DFT results

TiN(111) with θ(O) = 1 at the next N sites and θ(H) = 1/3 on top of the O, reaction Mo(MeCp)(CO)2(NO) → Mo(MeCp)(CO)(NO)* + CO (Mo(MeCp)(CO)2(NO) = dicarbonyl(methylcyclopentadienyl)(nitrosyl)molybdenum), at a gas pressure of 10 Pa, in a 0.93 nm² simulation cell
functional: transition-state theory on r2SCAN+rVV10
remark: this method missed its lab check on sticking probabilities; with estimated vibrations
log10 A (s⁻¹), reaction from the adsorbed state, 250 °C: 12.3
log10 of the rate constant from the adsorbed state in s⁻¹ at 250 °C: -4.3

bare Co(0001), reaction Ru(dmbd)(CO)3 → Ru(dmbd)(CO)2* + CO* (Ru(dmbd)(CO)3 = tricarbonyl(2,3-dimethylbutadiene)ruthenium), 0.84 nm² cell, gas at 10 Pa
functional: transition-state theory on r2SCAN+rVV10
remark: this method missed its lab check on sticking probabilities
log10 A (s⁻¹), reaction from the adsorbed state, 250 °C: 13.3
log10 of the rate constant from the adsorbed state in s⁻¹ at 250 °C: 12.3

bare W(110) surface, reaction EtOH → C2H5O* + H* (by C-H scission; EtOH = ethanol), at a gas pressure of 10 Pa, in a 1.13 nm² simulation cell
functional: transition-state theory on r2SCAN+rVV10
remark: this method missed its lab check on sticking probabilities; with estimated vibrations
log10 A (s⁻¹), reaction from the adsorbed state, 250 °C: 12.6
log10 of the rate constant from the adsorbed state in s⁻¹ at 250 °C: 7.7

methylated amorphous SiO2 (a model of SiOCH), with 2.8 Si-CH3 and 1.4 OH per nm², reaction O-[C4H12NSi]* + Ta(NMe2)5 → O-Ta(NMe2)4* + [C4H12NSi]NMe2 (Ta(NMe2)5 = pentakis(dimethylamido)tantalum) at a full inhibitor layer of bis(dimethylamino)dimethylsilane (bound by SiMe2(NMe2)2 + H* → SiC4H12N* + C2H7N; 0.7 per nm²), 1.45 nm² cell, gas at 10 Pa
functional: transition-state theory on r2SCAN+rVV10
remark: not checked against measurements; a higher saddle may lie on the way; from a constrained structure, not a true saddle; one patch of a glass that a learned potential made; the slab may have a lower form; with estimated vibrations
log10 A (s⁻¹), reaction from the adsorbed state, 250 °C: 13.9
log10 of the rate constant from the adsorbed state in s⁻¹ at 250 °C: -15.4

bare Cu(111) surface, reaction [C5H7O2]* + HfCp(NMe2)3 → NMe2* + [C5H7O2]Hf(C5H5)(NMe2)2* (HfCp(NMe2)3 = (cyclopentadienyl)tris(dimethylamido)hafnium) at a full inhibitor layer of acetylacetone (enol) (bound by Hacac → C5H7O2* + ½ H2; 2.7 per nm²), at a gas pressure of 10 Pa, in a 1.48 nm² simulation cell
functional: transition-state theory on r2SCAN+rVV10
remark: not checked against measurements; an unconfirmed saddle; with estimated vibrations
log10 A (s⁻¹), reaction from the adsorbed state, 250 °C: 12.7
log10 of the rate constant from the adsorbed state in s⁻¹ at 250 °C: 0.1

bare Ru(0001), reaction Ru(PhEt)(Et-chd) → Ru(PhEt)* + Et-chd* (Ru(PhEt)(Et-chd) = (1-ethyl-1,4-cyclohexadiene)(ethylbenzene)ruthenium) at a full inhibitor layer of acetic acid (bound by AcOH → C2H3O2* + ½ H2; 7.6 per nm²), less one molecule per cell,, 1.57 nm² cell, gas at 10 Pa
functional: transition-state theory on r2SCAN+rVV10
remark: not checked against measurements; a surface atom is drawn up, over an unknown barrier; from a constrained structure, not a true saddle; with estimated vibrations
log10 A (s⁻¹), reaction from the adsorbed state, 250 °C: 15.0
log10 of the rate constant from the adsorbed state in s⁻¹ at 250 °C: -57.7

non-crystalline Si3N4 with 4.3 surface NH2 and 4.3 surface NH per square nanometer, reaction Mo(CO)6 → Mo(CO)5* + CO at a full inhibitor layer of HCOOH (bound by HCOOH + NH2* → CHO2* + NH3; 4.3 per nm²), at a gas pressure of 10 Pa, in a 1.16 nm² simulation cell
functional: transition-state theory on r2SCAN+rVV10
remark: not checked against measurements; an unconfirmed saddle; its edge-sharing tetrahedra may be unusually reactive; one patch of a glass that a learned potential made; the slab has a lower form; with estimated vibrations
log10 A (s⁻¹), reaction from the adsorbed state, 250 °C: 12.5
log10 of the rate constant from the adsorbed state in s⁻¹ at 250 °C: -0.4

amorphous HfO2 with 6.7 OH per nm², reaction O-[C4H12NSi]* + HfCp2Cl2 → O-Hf(C5H5)2Cl* + [C4H12NSi]Cl (HfCp2Cl2 = dichlorobis(cyclopentadienyl)hafnium) at a full inhibitor layer of bis(dimethylamino)dimethylsilane (bound by SiMe2(NMe2)2 + H* → SiC4H12N* + C2H7N; 1.7 per nm²), 1.19 nm² cell, gas at 10 Pa
functional: transition-state theory on r2SCAN+rVV10
remark: not checked against measurements; from a constrained structure, not a true saddle; one patch of a glass that a learned potential made; with estimated vibrations
log10 A (s⁻¹), reaction from the adsorbed state, 250 °C: 13.4
log10 of the rate constant from the adsorbed state in s⁻¹ at 250 °C: -23.0